DFT results

| compound | space group | method | atomic volume [Å3/atom] |
|---|---|---|---|
| TiNb2Ru4Al | R-3m | DFT-HSE06 | 14.6 |